Simulation summary

When the prereaction complex for gas-phase formation of CoH(SiHCl2)Cl2 from CoCl2 and SiH2Cl2 by oxidative addition (OA) (quartet) is calculated with ωB97X-D3(BJ), the entropy at 298 K and 1 bar relative to the separated reactants is -132.7 J/(mol K), the Co-Cl distance (additional bond between the two reactants) is 2.45 Å, the Co-Cl Mayer bond order (additional bond between the two reactants) is 0.38, the total Hirshfeld charge on the first reactant's atoms is -0.16 e and the net spin population on the first reactant's atoms is 2.94.
We ran PBE0-D3(BJ) on r2SCAN+rVV10 geometries on one N2 molecule in amorphous-phase SnO2 (at one cell's bottleneck, in a ring of 5 Sn and 5 O atoms, centred 1.75 Å from the nearest atom of the undisturbed glass, closest contact N to O 2.25 Å) (remark: not checked against measurements; a learned potential made the glass; bonds of the glass change; for the intact gas, which may also react with the glass) and found that its barrier to permeation (highest point of the easiest path through the glass, relative to the free gas) is 5.19 eV and its barrier to diffusion (highest point of the easiest path through the glass, relative to the lowest site) is 3.77 eV.
When H3PO4-assisted hydrolysis of the Si–N bond in the silicon nitride cluster model Si(NHSiH3)2F-NHSiH3 in aqueous solution (3 further explicit waters, etchant at 1 mol/L, associative path) is calculated with LC-ωPBE-D3(BJ)/SMD//B3LYP-D4 (remark: this method missed its lab check; ωB97M-V's Si-N barriers are far below those from measured etch rates), the Gibbs energy barrier at 25 °C (largest rise from the reactants or any minimum reached first, even off the path) is 71.6 kJ/mol and the log10 of the Eyring rate per bond in s⁻¹ (25 °C, 1 mol/L of etchant) is 0.3.
We ran LAK on r2SCAN geometries on an H atom (neighbours Zn at 1.58 Å (which has 4 O); nearest O at 2.61 and 2.72 Å; H at 1.68 Å) at two interstitial H from a split H2 (charge 0; as one H on metal and a hydroxyl; the metals nearest to either H are Zn at 1.6 Å, In at 2.7 Å, In at 2.8 Å, Zn at 2.8 Å and In at 3.1 Å) in amorphous indium gallium zinc oxide with an atomic ratio of In:Ga:Zn = 2:1:2 (remark: such values missed their lab check, which had only other elements; a learned potential made the glass) and found that its quadrupole coupling C_Q of ²H is 0.070 MHz and its field-gradient asymmetry η is 0.03.
We ran ωB97M-V/SMD//B3LYP-D4 on HF-induced Si–Si bond scission in the silicon model cluster Si(SiH3)(OH)2–SiH3 in the aqueous phase (6 further explicit waters, etchant at 1 mol/L, associative path) (remark: this method missed its lab check; no saddle was found, so a constrained structure stands in for it) and found that its electronic energy of the second transition state relative to the separated reactants (Si-Si breaks) is -8.6 kJ/mol.
When single-layer HfSe2 stacked on polar single-layer In2S3 with the α-In2Se3 structure (1×1 on 1×1 cells, the polar layer strained to fit, the polar layer's dipole towards HfSe2, which lies on its fourfold side) is calculated with r2SCAN+rVV10 (remark: not checked against measurements), the electrostatic potential step (vacuum above minus below) is 1.679 V.
When the band of the N-H stretch of NH bonded to N and two Rh (one mode per cell) at the reacting site after the step N2H4 → NHNH2* + H* (N2H4 dissociates at a bond to H) on pristine Rh(111) (1.0 nm² cell) is calculated with r2SCAN+rVV10 (remark: the product may have lower forms), the mean length of the stretching bonds is 1.019 Å and the Cartesian force constant between the bond's two atoms (along the bond) is 39.3 eV/Å².
We ran r2SCAN+rVV10//rev-vdW-DF2 on the elementary step SiClOCH3* → SiOCH3* + Cl* on the Si-terminated ZrSi2(021) surface, axes c < a < b (remark: the same calculation in rev-vdW-DF2 missed its lab check) and found that its activation barrier from the adsorbed reactant is 0.58 eV.
We ran r2SCAN+rVV10 on the reaction SbH* → Sb* + H* (decomposition of an adsorbed fragment; the group's H moves to a surface Ge atom that is bonded to its site) bridging neighbouring atoms of two dimers in one row (Ge and Ge) on Ge/Si(001)-2×1 with its top layer made of Ge and nothing else adsorbed (2.36 nm² cell) and found that its zero-point correction to the activation barrier is -0.06 eV.
When F diffusion toward the bulk at the Ir(111) surface (1.7 F atoms/nm², from its most stable site on the surface to that 2.15 to 4.3 Å deep) is calculated with rev-vdW-DF2 + harmonic transition-state theory (remark: not checked against measurements; the saddle leads to a state with a displaced host atom), the log10 of the rate constant in s⁻¹ (200 °C) is -61.6, the log10 of the rate constant in s⁻¹ (300 °C) is -48.8 and the log10 of the rate constant in s⁻¹ (400 °C) is -39.8.
When aluminum arsenide (AlAs) (#216) (under a constant hydrostatic pressure of 8 GPa, in tension along [100], other stresses relaxed, stress and strain counted from the hydrostatic state) is calculated with RPBE, the true tensile stress (at 1% tensile strain) is 0.74 GPa, the true tensile stress (at 2.5% tensile strain) is 1.94 GPa, the true tensile stress (at 5% tensile strain) is 4.11 GPa, the true tensile stress (at 7.5% tensile strain) is 6.48 GPa, the true tensile stress (at 10% tensile strain) is 9.07 GPa and the true tensile stress (at 12.5% tensile strain) is 11.8 GPa.
We ran PBEsol ΔSCF on r2SCAN+rVV10 geometries on an F atom (bonded to Ti; accepting an H bond from O; one of 3 alike) of intact adsorbed TiF4 on HfO2 (amorphous, 6.7 surface OH per nm²) (coverage 0.84 per nm²) (remark: not checked against measurements; one small patch, and a learned potential made the glass; partly dissociated, with a bond stretched by over 18%; a bond of the surface opens) and found that its core-level F 1s binding-energy shift (relative to F bonded to Ti in gaseous TiF4) is -3.38 eV.
We ran transition-state theory on rev-vdW-DF2 with r2SCAN+rVV10's prefactor on a single nickel adatom on a bare TiC(100) surface (remark: the same calculation in r2SCAN+rVV10 missed its lab check on barriers; only a scale, as the barrier is under 3 kT) and found that its rate per path of hopping in the easiest direction (250 °C) is 4.4e+11 s⁻¹ and its rate per path of hopping in the easiest direction (400 °C) is 7.3e+11 s⁻¹.
When V on Si's site at the C core of the Frank partial of vacancy type in SiC (#186) (4H polytype, Burgers vector 1/4[0001], line along ⟨11-20⟩, fault plane (0001), lowest core structure found, one defect per 12.3 Å of line) is calculated with dielectric-dependent r2SCAN hybrid on r2SCAN geometries (remark: the same calculation in r2SCAN missed its lab check in Si), the binding energy to the dislocation (positive if they attract, charge 0) is 1.77 eV.
When the reaction 2 ScSi(s) + Si2Cl6(g) → 2 ScCl3(s) + 4 Si(s) is calculated with optB88-vdW//rev-vdW-DF2 (remark: not checked against measurements), the electronic reaction energy is -6.45 eV, the reaction free energy with each gas at 1 bar (200 °C) is -5.40 eV, the reaction free energy with each gas at 1 bar (300 °C) is -5.19 eV and the reaction free energy with each gas at 1 bar (400 °C) is -4.99 eV.
When the reaction IrCl(CO)3* → IrCl(CO)2* + CO* on Si-terminated IrSi(011) (axes b < a < c) precovered with 7.6 Si per nm² (1.57 nm² cell) is calculated with rev-vdW-DF2 (remark: this method missed its lab check on clean surfaces' barriers; an adsorbed state may be short-lived; it may split as it lands; only an estimate, as no saddle converged), the activation barrier from the adsorbed reactant is 0.66 eV.
We ran DFT (r2SCAN) on Ta on Zr's site at the coherent twin boundary through the cations on (111) in zirconium nitride (ZrN) (#225) and found that its Bader charge of Ta (on the site nearest the fault plane) is 1.61 e, its distance from Ta to its nearest atom (on the site nearest the fault plane) is 2.282 Å, its Bader charge of Ta (far from the fault) is 1.98 e, its distance from Ta to its nearest atom (far from the fault) is 2.238 Å and its relaxation volume (far from the fault) is -3.4 Å³.
We ran r2SCAN on r2SCAN+rVV10 geometries on a surface Al atom (bonded to 3 N, and to Cl of the adsorbate; 1.7 Å below the adsorbate-free surface's top heavy atom) beside reacted SiH2Cl2 (split into ClH2Si (on Al and F) and Cl (on Al)) on AlN(0001) with 75% F coverage relative to the top-layer Al sites (coverage 1.00 per nm²) (remark: the slab has an unscreened polarization field; other products may be lower) and found that its Bader charge of Al (ground state) is 2.39 e and its Bader charge of Al (with the core hole, counting its charge) is 2.64 e.
We ran hybrid DFT (HSE06) on Ga on Si's site next to Sn on Si's site in alpha-quartz SiO2 (P3221) (charge 0, spin 1/2, about C1 symmetry, nucleus: O with 1 Si at 1.60 Å and 1 Ga at 1.78 Å, 2.68 Å from the atom with the most spin) and found that its isotropic ¹⁷O hyperfine coupling a is -11.1 MHz, its axial ¹⁷O hyperfine coupling b (A∥ = a + 2b) is -11.4 MHz, its quadrupole coupling eQVzz/h of ¹⁷O is -4.55 MHz, its field-gradient asymmetry η is 0.21, its net spin on the atom (in its Voronoi cell) is 0.063 electrons and its net s spin on the atom (in its PAW sphere) is 0.002 electrons.
We ran r2SCAN on HSE06 geometries on Ag on a lattice site in diamond cubic Si (#227) (charge +1, spin 1, about Cs symmetry, nucleus: Si with 4 Si at 2.35 to 2.36 Å, 6.79 Å from the atom with the most spin, mean of 5 alike) (remark: the ground state is unsure) and found that its net spin on the atom (in its Voronoi cell) is 0.032 electrons.
We ran r2SCAN with half a core hole on an O atom (neighbours Ga at 1.91 Å (which has 4 O), Ga at 1.93 Å (4 O), Ga at 2.00 Å (4 O); 2.1 Å from the defect) at an O vacancy (charge +2; the missing O was bonded to 3 Ga; nearest metals Ga at 1.9 Å, Ga at 2.8 Å, Ga at 2.9 Å, Ga at 3.1 Å and Ga at 3.6 Å) in amorphous gallium zinc oxide with an atomic Ga:Zn ratio of 5:1 (1 eV broadening, energy scale calibrated to ZnO's measured peak) (remark: such values missed their lab check; a learned potential made the glass; includes a lasting rearrangement of the glass) and found that its onset of the O K-edge absorption (where the cross-section reaches 0.25 Mb) is 532.58 eV, its centroid of the O K-edge absorption (over 528 to 548 eV) is 538.81 eV, its peak energy of the O K-edge absorption (1st of 2 peaks) is 534.2 eV and its peak energy of the O K-edge absorption (2nd of 2 peaks) is 541.8 eV.
When SiH3CH3(ads) → CH3(ads) + SiH3(ads) on the Si-terminated (110) surface of Mo3Si at a CO precoverage of 3.0 nm⁻² (1.35 nm² cell) is calculated with r2SCAN+rVV10//rev-vdW-DF2 (remark: not checked against measurements), the reaction energy (each species adsorbed separately) is 0.05 eV.
We ran HSE06 ΔSCF on r2SCAN+rVV10 geometries on an O atom (bonded to C, and to Zr of the surface; accepting an H bond from O) of intact adsorbed CF3COOH on monoclinic ZrO2(-111) hydroxylated to 4.5 bridged OH groups/nm² (coverage 0.75 per nm²) (remark: its lab check passed, but had no case like this; at best metastable, as a reacted form is lower; a bond of the surface opens) and found that its core-level O 1s binding energy (from the vacuum level of the adsorbate-free surface, calibrated to one measured line) is 536.07 eV and its core-level O 1s binding-energy shift (relative to the substrate's own line) is 1.43 eV.
When Ni(CO)4 adsorbate on Ni2Al3(10-11), Al-terminated is calculated with RPBE//rev-vdW-DF2 (remark: the same calculation in rev-vdW-DF2 missed its lab check), the adsorption energy (negative if bound) is -0.37 eV and the formation energy (against Ni(s), CH4(g), H2O(g) and H2(g)) is 7.85 eV.
We ran G0W0@ωB97X-D3(BJ)//ωB97X-D3(BJ) on gaseous C2F5COF (name: pentafluoropropionyl fluoride) and found that its binding energy of occupied level 1 (counted from the highest, with levels of like energy grouped) is 13.0 eV, its binding energy of occupied level 2 (counted from the highest, with levels of like energy grouped) is 14.7 eV, its binding energy of occupied level 3 (counted from the highest, with levels of like energy grouped) is 15.1 eV, its binding energy of occupied level 4 (counted from the highest, with levels of like energy grouped) is 16.2 eV, its binding energy of occupied level 5 (counted from the highest, with levels of like energy grouped) is 16.4 eV and its binding energy of occupied level 6 (counted from the highest, with levels of like energy grouped) is 16.9 eV.
We ran r2SCAN+rVV10 on wurtzite GaN co-doped with Ca (8.33% of cation sites) and Hf (8.33% of cation sites) ((0001) film at -2% biaxial strain, one quasi-random Ga40Ca4Hf4N48 cell, lowest unconstrained path found for polarization reversal in 48 formula units) and found that its volume per cation site (at the transition state) is 23.92 Å³, its c/a ratio (at the transition state) is 1.690 and its theoretical band gap (at the transition state) is 1.75 eV.
We ran hybrid DFT (HSE06) on the vacancy–Si complex (V(Ga)–Si(Ga)) in indium gallium zinc oxide (InGaZnO4) (#10) (with its cations ordered, net spin 1 μB at charge +1 and 0 μB at charge 0) (remark: one charge is never the lowest (negative U); such energies were too low in their lab check) and found that its vertical photoionization energy (electron release from charge 0) is 2.77 eV and its vertical emission energy if radiative (hole capture at charge 0) is 0.25 eV.
When a single Ni adatom at an A step (with a square microfacet) of Ag(111) is calculated with DFT-PBEsol (remark: the same calculation in r2SCAN+rVV10 missed its lab check on metal adatoms; functionals disagree on its spin), the adsorption energy at the step's foot, from the free atom (negative if bound) is -3.957 eV.
When an O atom (neighbours Ga at 1.90 Å (which has 4 O), Ga at 1.97 Å (3 O), In at 2.13 Å (5 O), In at 2.24 Å (4 O); 3.14 Å from the defect) at an O vacancy holding one H (charge -1; as H on metal; the missing O was bonded to 1 In and 2 Ga; nearest metals Ga at 2.0 Å, Ga at 2.2 Å, In at 2.3 Å, In at 2.8 Å and In at 3.5 Å) in amorphous indium gallium oxide with an atomic In:Ga ratio of 1:1 is calculated with DFT (r2SCAN) (remark: not checked against measurements; a learned potential made the glass; metals trap two of the electrons, and in HSE06 such forms are almost never as stable as charge +1; includes a lasting rearrangement of the glass; without the cell's charged background, about 0.2 eV higher per unit of positive charge; with the core hole its sign may differ), the initial-state O 1s binding-energy shift (relative to its element's mean in the defect-free film) is 1.00 eV and the initial-state O 1s binding-energy shift (relative to the same atom without the defect) is 0.71 eV.
When cleavage of RuO4* into RuO3* and O* on CsCl-structured RuSi(110) with Ru/Si termination and 14.4 preadsorbed Si per nm² (0.97 nm² cell) is calculated with harmonic transition-state theory on r2SCAN+rVV10//rev-vdW-DF2 (remark: the same calculation in rev-vdW-DF2 missed its lab check on clean surfaces' barriers; the surface itself rearranges; the barrier may be far too high, as the top wasn't joined to the reactant; no saddle, as the path falls straight to the products; may be too fast, as any rise to the separated fragments isn't counted; further bonds break past the saddle), the log10 of the reaction probability per collision from the gas (300 °C) is 0.0.
We ran DFT (r2SCAN) on N on O's site near the interface of amorphous Al2O3 on amorphous In3GaZn2O8 (6.9 Å into the amorphous In3GaZn2O8 from interface 1) (remark: one site in one model; a metastable level in HSE06; the glass itself may hold the carrier; the same calculation in HSE06 missed its lab check) and found that its transition level above valence band of amorphous In3GaZn2O8 (0/-1) is 0.36 eV.
We ran harmonic transition-state theory on optB88-vdW//rev-vdW-DF2 on the reaction CH3CH(CH3)OH* → CH3CH(CH3)O* + H* on Ru(0001) precovered with 2.9 tmm per nm² (1.02 nm² cell, tmm: trimethylenemethane) (remark: the same calculation in rev-vdW-DF2 missed its lab check on clean surfaces' barriers; may be too fast, as any rise to the separated fragments isn't counted) and found that its log10 of the forward rate constant in s⁻¹ (200 °C) is 1.8, its log10 of the forward rate constant in s⁻¹ (300 °C) is 3.4, its log10 of the forward rate constant in s⁻¹ (400 °C) is 4.5 and its log10 of the reaction probability per collision from the gas (300 °C, if the layer doesn't block it) is -8.6.